{"formula": "MgVNi₂", "sg": "No. 123", "xc": "DFT-r2SCAN", "CIELAB lightness": 78, "CIELAB a* (+ red, − green)": -2, "b*": -1, "metric chroma C*ab": 2}
{"formula": "C9H8INO2S", "sg": "P-1", "xc": "r²SCAN+rVV10", "formation energy [eV atom⁻¹]": -0.13}
{"formula": "Ta₂Mn₃Fe", "sg": "No. 166", "xc": "DFT-r2SCAN", "d(log moment)/d(log volume)": 2.21, "bulk modulus (K) [GPa]": 172}
{"formula": "Hf₂NiZn", "sg": "No. 123", "xc": "DFT-r2SCAN", "optical absorption per unit volume of a small spherical particle in water between 400 and 700 nm [μm²/μm³]": 15, "optical absorption per unit volume of a small spherical particle in water between 700 and 1350 nm [μm²/μm³]": 5.9}
{"formula": "TiW₃N₄", "sg": "No. 221", "xc": "DFT-r2SCAN", "absorptive part of the interband relative permittivity at 0.5 eV": 217, "absorptive part of the interband relative permittivity at 0.75 eV": 67, "absorptive part of the interband relative permittivity at 1 eV": 35, "absorptive part of the interband relative permittivity at 1.25 eV": 22, "absorptive part of the interband relative permittivity at 1.5 eV": 16, "absorptive part of the interband relative permittivity at 2 eV": 7.0}
{"formula": "Y₅Pd₂Sb", "sg": "No. 140", "xc": "DFT-r2SCAN", "Fermi-level DOS projected onto Y 4d orbitals (per eV per Y atom)": 0.78, "Fermi-level DOS projected onto Pd 4d orbitals (per eV per Pd atom)": 0.11, "Fermi-level DOS projected onto Sb 5s orbitals (per eV per Sb atom)": 0.018, "Fermi-level DOS projected onto Sb 5p orbitals (per eV per Sb atom)": 0.092}
{"formula": "AlB2-type UB₂", "xc": "DFT-r2SCAN", "shortest B–B bond length [Å]": 1.78, "shortest U–B distance [Å]": 2.70}
{"formula": "Sr₂Mg₂Bi₃", "sg": "No. 12", "xc": "r²SCAN+rVV10", "shortest Mg–Bi distance [Å]": 2.89, "shortest Sr–Bi distance [Å]": 3.37}
{"formula": "TbAl2Ge2", "sg": "P-3m1", "xc": "DFT-r2SCAN", "5d-projected electron count per Tb site in the occupied bands": 2.2, "Tb 5d-band center vs. EF (occupied states) [eV]": -3.11, "3p-projected electron count per Al site in the occupied bands": 1.8, "Al 3p-band center vs. EF (occupied states) [eV]": -5.21, "4s-projected electron count per Ge site in the occupied bands": 1.2, "Ge 4s-band center vs. EF (occupied states) [eV]": -9.65}
{"formula": "MoSbO₅", "sg": "No. 14", "xc": "r²SCAN+U", "density of states effective mass for electrons [m_e]": 4.5, "effective density of states in the conduction band at 300 K [cm^-3]": 2.4e+20, "energy of the next same-spin conduction band above the lowest conduction band [eV]": 0.01, "effective mass (holes) [m_e]": 14, "mh* (DOS) [m_e]": 9.1, "VB effective density of states at 300 K [cm^-3]": 6.8e+20}
{"formula": "Y₃SnN", "sg": "No. 63", "xc": "DFT-r2SCAN", "shortest Y–N distance [Å]": 2.44, "shortest Y–Sn distance [Å]": 3.19}
{"formula": "HfRhPt2", "sg": "P4/mmm", "xc": "DFT-r2SCAN", "absorptive part of the interband relative permittivity at 0.5 eV": 15, "absorptive part of the interband relative permittivity at 0.75 eV": 27, "absorptive part of the interband relative permittivity at 1 eV": 20, "absorptive part of the interband relative permittivity at 1.25 eV": 21, "absorptive part of the interband relative permittivity at 1.5 eV": 20, "absorptive part of the interband relative permittivity at 2 eV": 25}
{"formula": "LaIr₃Ge₂", "sg": "No. 191", "xc": "DFT-r2SCAN", "absorptive part of the interband relative permittivity at 0.5 eV": 26, "absorptive part of the interband relative permittivity at 0.75 eV": 40, "absorptive part of the interband relative permittivity at 1 eV": 19, "absorptive part of the interband relative permittivity at 1.25 eV": 15, "absorptive part of the interband relative permittivity at 1.5 eV": 20, "absorptive part of the interband relative permittivity at 2 eV": 17}
{"formula": "Ce₂PaO₆", "sg": "No. 71", "xc": "DFT-r2SCAN", "maximum ρλ over the transport axes [×10⁻¹⁶ Ω m²]": 594, "transport spin polarization Pt [%]": 100}
{"formula": "CuAuSn3", "sg": "P-1", "xc": "DFT-r2SCAN", "CIELAB lightness": 91, "CIELAB a* (+ red, − green)": 1, "b*": 1, "metric chroma C*ab": 2}
{"formula": "Mn₅Si", "sg": "No. 65", "xc": "DFT-r2SCAN", "reflectivity (450 nm) [%]": 49, "reflectivity (550 nm) [%]": 52, "reflectivity (633 nm) [%]": 51, "reflectivity (650 nm) [%]": 51}
{"formula": "CaPd6Bi6", "sg": "Immm", "xc": "DFT-r2SCAN", "shortest Pd–Bi distance [Å]": 2.91, "shortest Ca–Bi distance [Å]": 3.15}
{"formula": "Sc₃PdZn₈", "sg": "No. 160", "xc": "DFT-r2SCAN", "palladium electric field gradient (Vzz) [×10²¹ V/m²]": 1.36, "EFG asymmetry (Pd)": 0.00, "modulus of the palladium nuclear quadrupole coupling e²Qq/h [MHz]": 21.6, "highest Pd NQR frequency [MHz]": 6.49}
{"formula": "Co₄InSe₈", "sg": "No. 216", "xc": "DFT-r2SCAN", "net spin moment [Bohr magnetons per atom]": 0.00}
{"formula": "Mg₃Pt₃In₂", "sg": "No. 193", "xc": "DFT-r2SCAN", "formation energy [eV atom⁻¹]": -0.63}
{"formula": "Sc₅MgCu₄", "sg": "No. 123", "xc": "DFT-r2SCAN", "average Sc Bader charge [e]": 1.39, "average Mg Bader charge [e]": -0.27, "average Cu Bader charge [e]": -1.67}
{"formula": "ReB2-type OsB₂", "xc": "DFT-r2SCAN", "average Os Bader charge [e]": 0.13, "average B Bader charge [e]": -0.06}
{"formula": "PbSnAt₄", "sg": "No. 10", "xc": "r²SCAN+rVV10", "hole effective mass at 14° from the normal to the bc plane [m_e]": 0.44, "mh* (14° from c) [m_e]": 0.85, "hole mass along the b-axis [m_e]": 1.0}
{"formula": "benitoite-type KCdP₃O₉", "xc": "DFT-r2SCAN", "energy above the convex hull [meV per atom]": 0.0, "cohesive energy (E_coh) [eV atom⁻¹]": 4.97, "ρ [g/cm^3]": 3.17}